| crystal | symmetry | system | theory | remark | result | measured |
|---|---|---|---|---|---|---|
| cubic Rb2SnCl6(100)/sillenite Bi12SiO20(100) | - | - | r²SCAN+rVV10 with HSE06 band edges | - | CBO (film relative to the substrate) -0.37 eV | - |
| CrCo2Pt9 | P4/mmm | - | r2SCAN meta-GGA | - | cobalt electric field gradient (V_zz) -1.04 ×10²¹ V/m²; size of the Co NMR quadrupolar coupling C_Q 10.6 MHz; frequency of the uppermost Co NQR line 2.27 MHz | - |
| In0.1875Ga0.8125N/In0.25Al0.75N on GaN(10−10) | - | - | HSE06 + SOC | this method failed a lab check: barrier for holes | VBO (first layer relative to the second layer) 0.498 eV | - |
| magnesium silicide (Mg2Si) | Fm-3m | interstitial H atom | HSE06 hybrid DFT | further charges may be stable | (+1/-1) defect level above the top of the valence band 0.45 eV; (+1/-1) defect level below the bottom of the conduction band 0.11 eV | - |
| FeIr2 | C2/m | - | r²SCAN + SOC | - | Fe orbital moment for magnetization along [1 0 −0.14] 0.092 μB; orbital magnetic moment of iron with spins along the b axis 0.089 μB | - |
| CeSnOS2 | P4/nmm | - | r2SCAN meta-GGA | - | ⟨V_Bader⟩(Ce) 17.5 Å3; ⟨V_Bader⟩(Sn) 19.8 Å3; ⟨V_Bader⟩(O) 11.5 Å3; ⟨V_Bader⟩(S) 27.2 Å3 | - |
| bismuth chromite (BiCrO3) | P21/c | - | r2SCAN meta-GGA | - | AFM ordering temperature (T_N) 81 K; magnetic transition temperature (MFA) 167 K; magnon band width 30 meV | BiCrO3 (monoclinic, C2/c): Néel temperature = 110 K |
| As9Sb23Se68 glass (at.%) | - | - | r²SCAN+D3 | a learned potential made the glass; the network and its density may be an artifact of the potential | ΔE_f -0.097 eV atom⁻¹ | - |
| Mg3AgIn12 | P4/mmm | - | r2SCAN meta-GGA | - | elastic constant C44 3.3 GPa; elastic constant C66 5.4 GPa | - |
| Ta2IrTe6 | C2/m | - | r²SCAN+rVV10 | - | iridium electric field gradient (V_zz) -11.6 ×10²¹ V/m²; EFG asymmetry (Ir) 0.50; size of the Ir NMR quadrupolar coupling C_Q 230 MHz; frequency of the uppermost Ir NQR line 120 MHz | - |
| CeP | Cmmm | - | r2SCAN meta-GGA | - | net spin moment 0.0 μ_B/atom | - |
| LiBa2ReN4 | P21/m | N vacancy, site 2e at 0.37 0.25 0.03, in the growth that favours it most | r²SCAN with HSE06 band edges | further charges may be stable | midgap formation energy -0.69 eV | - |
| trigonal lithium niobate | - | Nb-on-Li antisite | r²SCAN with HSE06 band edges | further charges may be stable | FWHM at room temperature of the luminescence from hole capture by a centre of charge +3 0.61 eV | - |
| tetragonal FeNi(100)/rhombohedral GeTe(11-20) interface | - | - | r²SCAN+rVV10 with HSE06 band edges | this method failed a lab check: a barrier's change between two metals on one substrate | Schottky barrier height for electrons 0.29 eV; Schottky barrier height for holes 0.31 eV | - |
| HfMoO4 | I41/amd | - | r²SCAN + SOC | - | orbital moment per Mo atom (M ∥ c) -0.069 μB; orbital moment per O atom (M ∥ c) 0.002 μB; orbital moment per Mo atom (M ∥ a) -0.067 μB; orbital moment per O atom (M ∥ a) 0.002 μB | - |
| MgMnPt4Ga2 | C2/m | - | r²SCAN + SOC | - | magnetic anisotropy energy density 1.15 MJ/m³; magnetic anisotropy energy (MAE) 0.86 meV per magnetic atom; anisotropy field 6.8 T | - |